Calculated properties

With DFT-PBEsol, we obtain for Si2CO6 (No. 5) a lattice constant a of 7.562 Å, a b of 4.834 Å, a lattice parameter c of 5.084 Å, a density ρ of 2.935 g/cm³, an average distance from each atom to its closest neighbor of 1.486 Å and a lattice angle β of the conventional cell of 91.12 deg.
In the lab, Zn5V4 (I4/mmm) shows a = 8.91, c = 3.22 Å. Calculations on Zn5V4 (No. 139) with DFT-PBEsol yield a lattice constant a of 8.706 Å, a lattice parameter c of 3.160 Å, a density ρ of 7.359 g/cm³ and an average distance from each atom to its closest neighbor of 2.528 Å.
Calculations on CoMgGeO4 (No. 62) with PBE+U yield a lattice constant a of 10.37 Å, a b of 6.121 Å and a lattice parameter c of 4.984 Å.
With DFT-r2SCAN, we obtain for YScGa6N8 (C2/m) a lattice constant a of 9.478 Å, a b of 4.493 Å, a lattice parameter c of 8.942 Å, a density ρ of 6.561 g/cm³, an average distance from each atom to its closest neighbor of 2.050 Å and a lattice angle β of the conventional cell of 118.0 deg.